First-principles data

Calculations on a (110)-cut slab of Al1 Hf1 (thickness t ≈ 12 Å) with GGA-PBEsol yield a density of states within about 0.2 eV of the Fermi level of 0.925 states/eV per atom.